Computed values

formula	symmetry	case	theory	remark	result
single water molecule incorporated molecularly or as two hydroxyl groups in amorphous indium gallium zinc oxide (In:Ga:Zn = 2:1:3)	-	at a site beside a void where it rests at charge 0 as two hydroxyls, with O bonded to Zn at 2.01 Å, In at 2.18 Å, In at 2.30 Å, and O bonded to Zn at 1.92 Å, In at 2.13 Å, Fermi level at the conduction band minimum, against water vapour	DD-PBE0	a learned potential made the glass; not checked against measurements, and a related check on crystals missed; without dispersion; one site in one model	formation energy (charge 0) -0.85 eV
P at the Mo(110)/α-quartz SiO₂(0001) coincidence interface with O-terminated SiO₂	-	one solute atom per 1.19 nm², with SiO₂ strained -0.9% and -4.3% to fit a 17:6 surface-cell match at 4.7° rotation	r2SCAN	not checked against measurements; an idealized interface, with no sites tried inside the SiO2; the partner has distorted; the conductor would break within itself first; the fracture surfaces are metastable; the bare oxygen-rich face may have a lower form	free-surface segregation energy from a substitutional site in bulk Mo (negative if bound) (solute on the Mo fracture surface) -3.51 eV
ZnInGaO₄ (indium gallium zinc oxide)	R3m	Mgᵢ, ordered approximant, net defect charge +2 e, 1×10²⁶ defects/m³, e-ph scattering omitted	r2SCAN + T-matrix and Boltzmann transport	this method missed its lab check on dopants that give free carriers; the defect's scattering is probably a little low; the real, disordered material conducts heat much less well	mean phonon-defect scattering rate from the force-constant change alone (0.5 THz) 0.024 ns⁻¹; mean phonon-defect scattering rate from the force-constant change alone (1 THz) 0.33 ns⁻¹; mean phonon-defect scattering rate from the force-constant change alone (1.5 THz) 2.0 ns⁻¹; mean phonon-defect scattering rate from the force-constant change alone (2 THz) 8.9 ns⁻¹; mean phonon-defect scattering rate from the force-constant change alone (3 THz) 110 ns⁻¹; mean phonon-defect scattering rate from the force-constant change alone (4 THz) 140 ns⁻¹
decomposition of adsorbed SiH₃N(C(CH₃)(NCH(CH₃)₂))(CH(CH₃)₂) to adsorbed SiH₂N(C(CH₃)(NCH(CH₃)₂))(CH(CH₃)₂) and an adsorbed hydrogen atom on the silicon-terminated (111) surface of NiSi₂	-	-	RPBE//rev-vdW-DF2	-	energy of the transition state relative to the gas-phase reactant 2.19 eV
wz-ZnO	-	single-domain (0001) epitaxial film, +1% in-plane biaxial strain	r2SCAN	not checked against measurements; may be wrong, to judge by measurements	piezoelectric constant d33,f of a clamped film (along its normal) 6.98 pm/V
AlN (aluminum nitride)	-	Hf_{Al}, charge +1, atom: Al with 4 N at 1.88 to 1.96 Å, 4.9 Å from the defect	r2SCAN	-	Bader charge of Al (ground state) 2.40 e; change in the Bader charge of Al (from the perfect crystal) 0.00 e
Al	Fm-3m	Os on Al's site at the intrinsic stacking fault on (111), relative to its site in the bulk	RPBE on rescaled r2SCAN geometries (VASP)	not checked against measurements; the reference site may not be converged	site energy (1.2 Å from the fault's middle, in hexagonal stacking) 0.109 eV; site energy (3.5 Å from the fault's middle, in cubic stacking) 0.154 eV; site energy (5.8 Å from the fault's middle, in cubic stacking) -0.097 eV
In-Ga-Zn oxide (amorphous, 5:1:6 metal atomic ratio)	-	O atom (bonded to 1 In and 2 Zn; to 2 In and 2 Zn without the defect; 3.17 Å from the defect) at interstitial H (charge -1; as a hydroxyl; nearest metals Zn at 2.4 Å, Zn at 2.5 Å, In at 2.6 Å, In at 2.6 Å and In at 3.1 Å)	HSE06 on r2SCAN geometries	such values missed their lab check; a learned potential made the glass; it may ionize in a larger cell; metals trap two of the electrons, and in HSE06 such forms are almost never as stable as charge +1; includes a lasting rearrangement of the glass	quadrupole coupling C_Q of ¹⁷O 5.54 MHz
beta-gallium oxide	C2/m	Ti_{Ga}, octahedrally coordinated Ga site, q = +1, defect density 1e20 cm⁻³, without phonon-carrier scattering, orientation-averaged	PBEsol (partly with r2SCAN force constants) + T-matrix and Boltzmann transport	the same calculation in r2SCAN missed its lab check on dopants that give free carriers; the defect's scattering is probably a little low; the change in the bonds probably reaches beyond the atoms calculated	lattice thermal conductivity at 300 K (with only the defect's force-constant change) 16.1 W/(m K)
In at the Σ17 (410)[001] symmetric tilt grain boundary in fcc Cu	-	one solute atom per 0.79 nm²	PBEsol	the same calculation in r2SCAN missed its lab check	segregation energy from a substitutional site in bulk Cu (negative if bound) (most stable site) -1.16 eV
the transition state in the aqueous oxidation of the Ge-Sn bond of GeH3-SnH3 (a cluster model of GeSn) by HO2⁻	-	3 further explicit waters, etchant at 1 mol/L, one-step oxidation; at this point: Ge-O forms, Sn-O forms, Ge-Sn breaks, O-O breaks and H transfer	ωB97M-V/SMD//B3LYP-D4	-	Ge-Sn Wiberg bond order (bond to the leaving group) 0.69; intrinsic atomic orbital charge on the central Ge 0.29 e; intrinsic atomic orbital charge on the leaving Sn 0.63 e; Ge-O Wiberg bond order (forming bond) 0.34
ZrO₂:Ti (Pca2₁, Ti on 6.25% of cation sites)	-	(111) epitaxial film, +1% biaxial strain, alloy modeled by one Zr₃₀Ti₂O₆₄ SQS, polarization reversal of 32 formula units along the lowest path found without constraints	LDA	not checked against measurements	switching barrier 26.4 meV per formula unit
bare IrO₂(110) surface	-	surface Ir atom (bonded to 5 O; 1.3 Å below the surface's top heavy atom; one of 6 alike)	r2SCAN on r2SCAN+rVV10 geometries	the thin slab distorts	Bader charge of Ir (ground state) 1.54 e; Bader charge of Ir (with the core hole, counting its charge) 1.34 e
an isolated pair of neutral F and Lu atoms	-	lowest electronic state found	scalar-relativistic r2SCAN	-	highest occupied orbital energy (0.2 Å apart) -5.93 eV; highest occupied orbital energy (0.25 Å apart) -5.47 eV; highest occupied orbital energy (0.3 Å apart) -4.07 eV; highest occupied orbital energy (0.35 Å apart) -2.66 eV; highest occupied orbital energy (0.4 Å apart) -3.83 eV; highest occupied orbital energy (0.45 Å apart) -5.09 eV
surface reaction SiH₃OC(CH₃)(CHC(CH₃)(O))(ads) → SiH₂OC(CH₃)(CHC(CH₃)(O))(ads) + H(ads) on MnP-type RhSi(011) with Si termination (lattice parameters b < a < c)	-	-	harmonic transition-state theory on RPBE//rev-vdW-DF2	the saddle is mainly another motion than the bond's breaking	log10 of the backward rate constant in s⁻¹ (300 °C, per site at unit coverages) 0.9; log10 of the reaction probability per collision from the gas (300 °C) -4.4
amorphous In-Ga mixed oxide with a molar In-to-Ga ratio of 3:1	-	O atom (bonded to 4 In; 3.51 Å from the defect) at interstitial H (charge -1; as a hydroxyl; nearest metals In at 2.6 Å, Ga at 2.6 Å, In at 2.8 Å, In at 2.8 Å and In at 3.1 Å)	r2SCAN	not checked against measurements; a learned potential made the glass; it may ionize in a larger cell; metals trap two of the electrons, and in HSE06 such forms are almost never as stable as charge +1; includes a lasting rearrangement of the glass; without the cell's charged background, about 0.2 eV higher per unit of positive charge; with the core hole its sign may differ	initial-state O 1s binding-energy shift (relative to its element's mean in the defect-free film) -0.08 eV; initial-state O 1s binding-energy shift (relative to the same atom without the defect) 0.15 eV
methylated a-SiO₂ representing SiOCH, with surface densities of 2.8 nm⁻² for Si-CH₃ and 1.4 nm⁻² for OH	-	bis(ethylcyclopentadienyl)ruthenium adsorbed on a full inhibitor layer of butanoic acid (bound by nPrCOOH + OH* → C4H7O2* + H2O; 0.7 per nm²), 1.45 nm² supercell	transition-state theory on r2SCAN+rVV10	not checked against measurements; one patch of a glass that a learned potential made; the slab may have a lower form; with estimated vibrations	Arrhenius activation energy of molecular desorption (250 °C) 0.58 eV; log10 of the prefactor of molecular desorption in s⁻¹ (250 °C) 18.2; log10 of the rate constant of molecular desorption in s⁻¹ (150 °C) 11.3; log10 of the rate constant of molecular desorption in s⁻¹ (250 °C) 12.7
β-Ga₂O₃:Ta (C2/m) with [Ta] = 3.2×10²¹ cm⁻³ (8.33% of the Ga sites)	-	neutral dopants periodically arranged on sites with 6-fold oxygen coordination, undoped lattice constants from r2SCAN, SOC omitted	LAK on r2SCAN geometries	not checked against measurements; dopant states pin the Fermi level, so the carrier count is an estimate	band velocity relative to the undoped band's (corrected for the array's band folding, conduction band, at the level that 0.5 electrons per dopant would reach) 0.95; spectral weight kept by the unfolded band (conduction band, at the level that 0.5 electrons per dopant would reach) 89 %; share of the band on Ta (conduction band, at the level that 0.5 electrons per dopant would reach) 6.2 %; share of the band on the replaced atom before doping (conduction band, at the level that 0.5 electrons per dopant would reach) 4.2 %
GaN (gallium nitride)	F4̄3m	1/2[11̄0](111) slip, glide-type plane, not shuffle	r2SCAN	not checked against measurements	unstable stacking fault energy (also relaxed sideways) 1842 mJ/m²; fraction of the slip at the energy's maximum (also relaxed sideways) 0.25
c-indium oxide	-	Cr_{In}, most stable configuration of each charge state	DD-r2SCAN	its two charges lie on unlike sites or axes; not checked against measurements	transition level above valence band (+1/0) 1.42 eV; pressure coefficient of the transition level's height above the valence band (+1/0) 12 meV/GPa; pressure coefficient of the transition level's depth below the conduction band (+1/0) 24 meV/GPa
gas-phase dissociative ionization e⁻ + Te(SiMe3)Cl → Te(SiMe3) + Cl⁺ + 2 e⁻	-	-	ωB97M-V//ωB97X-D3(BJ)	not checked against measurements	thermochemical threshold energy at 0 K 15.58 eV
cyclo[CH₂CH₂CH₂CH₂CH₂CH₂]* → cyclo[CH₂CH₂CH₂CH₂CH₂CH]* + H* on Ir(111)	-	-	harmonic transition-state theory on r2SCAN+rVV10//rev-vdW-DF2	the same calculation in rev-vdW-DF2 missed its lab check on barriers	log10 of the forward rate constant in s⁻¹ (200 °C) 7.6; log10 of the forward rate constant in s⁻¹ (300 °C) 8.6; log10 of the forward rate constant in s⁻¹ (400 °C) 9.2; log10 of the backward rate constant in s⁻¹ (300 °C, per site at unit coverages) 6.3; log10 of the reaction probability per collision from the gas (300 °C) 0.0
monoclinic zirconia	-	Cᵢ	DD-RSH-CAM	-	distance from the C atom to its nearest neighbour, O (charge +4) 1.26 Å; distance from the C atom to its nearest neighbour, O (charge +2) 1.29 Å; distance from the C atom to its nearest neighbour, O (charge 0) 1.42 Å
4H-silicon carbide	P6₃mc	Li_{C}, site 2a, first coordination shell 4 × Si, average site–Si distance 1.89 Å	G0W0@r2SCAN + r2SCAN relaxation energies	a charge may not be stable; the host's gap may be too narrow; not converged with the cell's size; not checked against measurements	transition level above valence band (+1/0) 2.17 eV; transition level above valence band (0/-1) 2.28 eV